| compound | symmetry | system | method | remark | result |
|---|---|---|---|---|---|
| Pb2Sn2Se2TeS | P4/mmm | - | GGA-PBEsol | - | heat of formation -0.41 eV atom⁻¹ |
| Hf3Se4Te2 | C2/m | at 1.5 GPa | HSE | - | computed band-gap energy 0.56 eV |
| AgP3 | Pm-3m | - | r²SCAN | doubtful | density of states N(E) averaged over approximately EF ± 0.2 eV 0.468 states/eV per atom; average Fermi velocity 7.924 10⁵ m/s |
| Ga6P5As | Pmm2 | (100) biaxial strain, ε∥ = +1.6%, ε⊥ = 0 | GLLB-SC | - | computed band-gap energy 1.74 eV |
| Sr2Sc2CAs2 | P-6m2 | - | GGA-PBEsol | - | computed band-gap energy 0.00 eV |
| B2NP | P3m1 | - | HSE | - | computed band-gap energy 0.99 eV |
| InGa2P3 | R3 | - | r²SCANh | - | computed smallest direct gap 1.934 eV |
| In4O4SeTe | C2/m | - | GGA-PBE | - | density 6.149 g/cm^3; average distance from each atom to its closest neighbor 2.332 Å; a-axis length 13.29 Å; length of lattice vector b 3.739 Å; lattice constant c 8.339 Å; lattice parameter β (conventional cell) 107.9 deg |